DFT results

At the GGA-PBEsol level, B substituting for Si (site 2 of 2) in SnSi2Ge3 (space group P3m1) (1 in 8) shows a substitutional energy of 0.88 eV.